With DD-RSH-CAM, we obtain for the point defect K_{Al} in In3AlAs4 (space group #215) (chemically ordered alloy) (remark: a charge may not be stable) a zero phonon line (electron capture at charge 0) of 0.61 eV, a relaxation energy (electron capture at charge 0) of 0.25 eV, a mean phonon energy (electron capture at charge 0) of 11 meV, a lower bound on the Huang Rhys factor (electron capture at charge 0) of 21.9, a classical barrier to nonradiative capture (electron capture at charge 0) of 0.13 eV and an emission peak if radiative (electron capture at charge 0) of 0.36 eV.
With r2SCAN with HSE06 band edges, we obtain for the point defect Ga_{La} in rhombohedral lanthanum aluminate a zero phonon line (hole capture at charge -2) of 3.02 eV, a relaxation energy (hole capture at charge -2) of 1.48 eV, a mean phonon energy (hole capture at charge -2) of 38 meV, a lower bound on the Huang Rhys factor (hole capture at charge -2) of 39.1, a classical barrier to nonradiative capture (hole capture at charge -2) of 0.40 eV and an emission width at 300 K (hole capture at charge -2) of 0.70 eV.
With r2SCAN+rVV10 with HSE06 band edges, we obtain for interstitial Au in Ge4SeS3 (space group P-1) (an ordered alloy) (remark: a lower state may be missing) a zero phonon line (hole capture at charge -1) of 0.90 eV, a relaxation energy (hole capture at charge -1) of 0.33 eV, a mean phonon energy (hole capture at charge -1) of 18 meV, a lower bound on the Huang Rhys factor (hole capture at charge -1) of 18.2, a classical barrier to nonradiative capture (hole capture at charge -1) of 0.24 eV and an emission width at 300 K (hole capture at charge -1) of 0.32 eV.
Calculations on the point defect Mo_{Ga} in Ga3AlP4 (space group #215) (chemically ordered alloy) with r2SCAN with HSE06 band edges yield a zero phonon line (electron capture at charge +1) of 1.20 eV, a relaxation energy (electron capture at charge +1) of 0.11 eV and an emission width at 300 K (electron capture at charge +1) of 0.18 eV.
Calculations on the point defect Fe_{i} in ferroelectric lithium tantalate with HSE06 (remark: a lower state may be missing; the guest may have taken a host atom's site; this method missed its lab check on levels) yield a zero phonon line (hole capture at charge +2) of 3.07 eV, a relaxation energy (hole capture at charge +2) of 1.06 eV, a mean phonon energy (hole capture at charge +2) of 70 meV, a lower bound on the Huang Rhys factor (hole capture at charge +2) of 15.1, a classical barrier to nonradiative capture (hole capture at charge +2) of 0.95 eV and an emission peak if radiative (hole capture at charge +2) of 2.01 eV.
With r2SCAN with HSE06 band edges, we obtain for the point defect Au_{i} in anosovite-type tantalum(V) nitride (remark: a lower state may be missing) a zero phonon line (electron capture at charge +3) of 1.44 eV, a relaxation energy (electron capture at charge +3) of 0.72 eV, a mean phonon energy (electron capture at charge +3) of 52 meV, a lower bound on the Huang Rhys factor (electron capture at charge +3) of 14.0, a classical barrier to nonradiative capture (electron capture at charge +3) of 0.18 eV and an emission width at 300 K (electron capture at charge +3) of 0.52 eV.
Calculations on Au on Y's site in rhombohedral YOF (space group R-3m) with HSE06 (remark: a charge may not be stable) yield a zero phonon line (electron capture at charge -1) of 3.53 eV, a relaxation energy (electron capture at charge -1) of 1.76 eV, a mean phonon energy (electron capture at charge -1) of 56 meV, a lower bound on the Huang Rhys factor (electron capture at charge -1) of 31.6, a classical barrier to nonradiative capture (electron capture at charge -1) of 0.44 eV and an emission peak if radiative (electron capture at charge -1) of 1.76 eV.
With r2SCAN with HSE06 band edges, we obtain for Be on Al's site in Al7BN8 (space group Cm) (an ordered alloy, on the 4b site with 4 N neighbours at a mean 1.90 Å) (remark: this method missed its lab check on levels) a zero phonon line (electron capture at charge 0) of 3.61 eV, a relaxation energy (electron capture at charge 0) of 1.30 eV, a mean phonon energy (electron capture at charge 0) of 69 meV, a lower bound on the Huang Rhys factor (electron capture at charge 0) of 18.9, a classical barrier to nonradiative capture (electron capture at charge 0) of 1.02 eV and an emission width at 300 K (electron capture at charge 0) of 0.76 eV.
With r2SCAN with HSE06 band edges, we obtain for the point defect W_{Ba} in rhombohedral barium titanate (space group #160) a zero phonon line (hole capture at charge +3) of 2.79 eV, a relaxation energy (hole capture at charge +3) of 0.70 eV, a mean phonon energy (hole capture at charge +3) of 72 meV, a lower bound on the Huang Rhys factor (hole capture at charge +3) of 9.7, a classical barrier to nonradiative capture (hole capture at charge +3) of 1.56 eV and an emission width at 300 K (hole capture at charge +3) of 0.56 eV.
With HSE06, we obtain for the point defect Cr_{In} in InAl3As4 (space group #215) (chemically ordered alloy) (remark: this method missed its lab check on levels) a zero phonon line (electron capture at charge 0) of 1.21 eV, a relaxation energy (electron capture at charge 0) of 0.19 eV, a mean phonon energy (electron capture at charge 0) of 31 meV, a lower bound on the Huang Rhys factor (electron capture at charge 0) of 6.1, a classical barrier to nonradiative capture (electron capture at charge 0) of 1.38 eV and an emission peak if radiative (electron capture at charge 0) of 1.02 eV.
With r2SCAN with HSE06 band edges, we obtain for the point defect Bi_{Hf} in HZO (space group #4) (chemically ordered alloy) (remark: this method missed its lab check on levels) a zero phonon line (electron capture at charge +1) of 3.73 eV, a relaxation energy (electron capture at charge +1) of 0.97 eV, a mean phonon energy (electron capture at charge +1) of 75 meV, a lower bound on the Huang Rhys factor (electron capture at charge +1) of 12.9, a classical barrier to nonradiative capture (electron capture at charge +1) of 1.96 eV and an emission width at 300 K (electron capture at charge +1) of 0.67 eV.
With DD-RSH-CAM, we obtain for the point defect Bi_{Mo} in 2H-molybdenum ditelluride (space group #194) (remark: a charge may not be stable; this method missed its lab check on levels) a zero phonon line (electron capture at charge 0) of 0.61 eV, a relaxation energy (electron capture at charge 0) of 0.01 eV, an emission peak if radiative (electron capture at charge 0) of 0.60 eV and an emission width at 300 K (electron capture at charge 0) of 0.05 eV.